First-principles data

r2SCAN+rVV10 predicts that Hg4SiO4 [C2/m] has a density of 9.78 g/cm³, an energy above competing phases of 41 meV/atom, a cohesive energy of 3.34 eV/atom and a states at Fermi level of 0.06 per eV per atom.
DFT (r2SCAN) predicts that GdV [C2/m] has a density of 7.13 g/cm³, an energy above competing phases of 71 meV/atom, a cohesive energy of 4.28 eV/atom and a states at Fermi level of 0.90 per eV per atom.
r2SCAN+rVV10 gives MoGaTe2 [Pnnm] a density of 6.69 g/cm³, an energy above competing phases of 31 meV/atom and a cohesive energy of 3.82 eV/atom.
DFT (r2SCAN) gives AlMoYC [Amm2] a density of 5.72 g/cm³, an energy above competing phases of 64 meV/atom, a cohesive energy of 5.65 eV/atom and a states at Fermi level of 0.44 per eV per atom.
DFT (r2SCAN) predicts that La3Ca2Ge5 [Cmcm] has a density of 5.47 g/cm³, an energy above competing phases of 33 meV/atom, a cohesive energy of 4.39 eV/atom and a states at Fermi level of 0.51 per eV per atom.
DFT (r2SCAN) gives CaC2As2 [Pm] a density of 4.00 g/cm³, an energy above competing phases of 50 meV/atom, a cohesive energy of 5.09 eV/atom and a states at Fermi level of 0.08 per eV per atom.
DFT (r2SCAN) predicts that Ni2YC2 [Cm] has a density of 6.46 g/cm³, an energy above competing phases of 70 meV/atom, a cohesive energy of 6.02 eV/atom and a states at Fermi level of 0.39 per eV per atom.
DFT (r2SCAN) gives In4C4PH12F13 [R3m] a density of 3.58 g/cm³, an energy above competing phases of 88 meV/atom and a cohesive energy of 3.88 eV/atom.
r2SCAN+rVV10 predicts that PtY2Se5 [Pbam] has a density of 7.21 g/cm³, an energy above competing phases of 48 meV/atom, a cohesive energy of 5.03 eV/atom and a states at Fermi level of 0.02 per eV per atom.
r2SCAN+rVV10 predicts that CuAsF5 [P21] has a density of 4.12 g/cm³, an energy above competing phases of 23 meV/atom and a cohesive energy of 3.74 eV/atom.
DFT (r2SCAN) predicts that Ti4C [Pmn2_1] has a density of 4.53 g/cm³, an energy above competing phases of 37 meV/atom, a cohesive energy of 5.68 eV/atom and a states at Fermi level of 0.77 per eV per atom.
r2SCAN+rVV10 gives NbCuCO5 [C2/m] (no spin) a density of 3.65 g/cm³ and a cohesive energy of 5.92 eV/atom.
DFT (r2SCAN) gives cubic zinc dioxide a density of 5.59 g/cm³ and a cohesive energy of 3.27 eV/atom. When it is measured, the density is 5.5 g/cm³.
DFT (r2SCAN) gives Mg12Co3Ru5 [R3] a density of 4.99 g/cm³, an energy above competing phases of 61 meV/atom, a cohesive energy of 3.33 eV/atom and a states at Fermi level of 0.43 per eV per atom.
r2SCAN+U+rVV10 gives CoSbO3 [Pbcm] a density of 6.31 g/cm³ and an energy above competing phases of 28 meV/atom.
DFT (r2SCAN) predicts that Os5Mo2Th3 [R-3m] has a density of 15.89 g/cm³, an energy above competing phases of 44 meV/atom, a cohesive energy of 7.14 eV/atom and a states at Fermi level of 0.93 per eV per atom.
DFT (r2SCAN) predicts that ZrGe7 [Imma] has a density of 5.62 g/cm³, an energy above competing phases of 155 meV/atom, a cohesive energy of 4.19 eV/atom and a states at Fermi level of 0.31 per eV per atom.
r2SCAN+U gives CuLiAsO4 [P4_2/m] a density of 3.99 g/cm³.
r2SCAN+rVV10 predicts that boron subphosphide [Cmce] has a density of 2.49 g/cm³ and a cohesive energy of 6.23 eV/atom. Measurements on B6P (boron carbide type, R-3m) find a density of 2.599 g/cm³ (300 K, pycnometric).
r2SCAN+U predicts that Fe3Mg8Cu9Sb4O27 [Cm] has a density of 5.15 g/cm³ and an energy above competing phases of 30 meV/atom.
DFT (r2SCAN) predicts that Fe5Ni2Cu2O12 [C2/m] has a density of 5.54 g/cm³, an energy above competing phases of 31 meV/atom and a cohesive energy of 4.92 eV/atom.
DFT (r2SCAN) predicts that Zr3N4 [C2/m] has a density of 5.75 g/cm³, an energy above competing phases of 13 meV/atom and a cohesive energy of 6.97 eV/atom. Experiment gives Zr3N4 (cubic (c-Zr3N4), I-43d) a density of 7.15 g/cm³.
DFT (r2SCAN) gives Mg2InO4 [P1] a density of 4.90 g/cm³, an energy above competing phases of 104 meV/atom and a cohesive energy of 4.71 eV/atom.
DFT (r2SCAN) gives SnGaCa2N3 [Cm] a density of 4.74 g/cm³, an energy above competing phases of 48 meV/atom and a cohesive energy of 4.25 eV/atom.